Computed values

formula	symmetry	theory	result
C7 S14 Sc3 Ta11 Tl1	R3	r2SCAN meta-GGA	volumetric mass density 6.60 g/cm³; formation energy ΔE_cp relative to the most competing phases 129 meV/atom; cohesive energy (E_coh) 6.56 eV/atom; DOS at the Fermi level 0.29 per eV per atom
Br2 Ge2 Te1	R-3m	rev-vdW-DF2	volumetric mass density 5.03 g/cm³; formation energy ΔE_cp relative to the most competing phases 34 meV/atom